We ran r²SCAN on zinc-site rhenium in ordered Mg₀.₂₅Zn₀.₇₅Se in P-43m (an ordered alloy) and found that its minimum Re–Se interatomic distance in charge state +3 is 2.37 Å, its magnitude of the Re displacement from its lattice site for defect charge +3 is 0.02 Å, its minimum Re–Se interatomic distance in charge state +2 is 2.40 Å, its magnitude of the Re displacement from its lattice site for defect charge +2 is 0.02 Å, its minimum Re–Se interatomic distance in charge state 0 is 2.45 Å and its magnitude of the Re displacement from its lattice site for defect charge 0 is 0.11 Å.